Calculations on the etch step (*N)SiF3 + HF(g) → *NH + SiF4(g) (HF breaking the last Si-N back bond, with a neighbouring group of the surface as the proton's relay; once the site has reacted with 2 HF) on (0001) face of beta-Si3N4 carrying 6.0 OH and 6.0 NH groups per square nanometer (1.50 nm² cell) with transition-state theory on r2SCAN+rVV10 (remark: this method missed its lab check on barriers; a lower path may exist; the surface is metastable, as it has a lower form) yield a log10 of the elementary-step rate per free surface site in s⁻¹ from the gas at p = 1 Torr and T = 250 °C of -10.9, a log10 of the elementary-step rate per free surface site in s⁻¹ from the gas at p = 1 Torr and T = 600 °C of -5.7, a log10 k (k in s⁻¹, reaction from the adsorbed state, 25 °C) of -21.2, a log10 k (k in s⁻¹, reaction from the adsorbed state, 250 °C) of -6.9 and a log10 k (k in s⁻¹, reaction from the adsorbed state, 600 °C) of 0.6.

With HSE06 on r2SCAN+rVV10 geometries, we obtain for cation-deficient rocksalt ZnO with 12.5% Sc and 6.25% compensating vacancies on the cation sublattice (stress-free, one quasi-random Zn39Sc6O48 cell) (remark: this method missed its lab check) a theoretical Eg (counting any defect levels) of 3.31 eV.

Calculations on interstitial H near the interface of SiO2 on Si0.75Ge0.25(110) strained to Si (1.3 Å into the amorphous SiO2 from interface 1, bonded to 1 O at charge +1, bonded to 1 Si at charge -1) with TASK (remark: one site in one model; one charge is only metastable; its rebonding leaves an atom further out short of a bond; the same calculation in HSE06 missed its lab check) yield a thermodynamic charge transition level ε(+1/0) referenced to the Si0.75Ge0.25 valence band maximum of -0.10 eV.

With ωB97X-D3(BJ), we obtain for the reactant complex of the gas-phase ligand exchange Co(acac)2 + AlH(CH3)2 → CoH(acac) + Al(acac)(CH3)2 (quartet; acac: acetylacetonate) an entropy relative to the separated reactants at 298 K and 1 bar of -176.3 J/(mol K), a sum of Hirshfeld charges on the atoms of the first reactant of 0.30 e and a total spin population on the atoms of the first reactant of 2.98.